MgHfTi2O7 (space group C2, no. 5), Cl_{O} defect (site 1 of 4), 1-in-21 replacement
functional: HSE06
computed largest energy gap near the Fermi level: 3.182 eV
computed occupied-unoccupied gap: 2.051 eV
total spin moment per cell: 1 μ_B
largest on-site spin moment: 0.675 μ_B